Within PBE, a (110)-oriented fcc Ti surface (17.2 Å thick layer) is found to have a DOS near E<sub>F</sub> (about ±0.2 eV) of 1.581 states/eV per atom. ZrPtS2Se2 (Pm) was studied in r2SCAN+rVV10, where its CBM effective mass equals 0.39 m₀. Within PBEsol, ordered Li<sub>0.5</sub>Na<sub>0.5</sub>AgO (C2/c) (remark: doubtful: it includes the strain energy of another functional's geometry) is found to have a formation enthalpy of -0.9 eV per atom. a (0001)-oriented β-Si<sub>3</sub>N<sub>4</sub> surface (4.4 Å thick layer) was studied in vdW-DF (remark: doubtful: it includes the strain energy of another functional's geometry), where its surface energy γ equals 3.0 J/m^2. Experimentally, Si3N4 (phase not stated) has a mean surface energy of 1.8 J/m² (clean powder surface).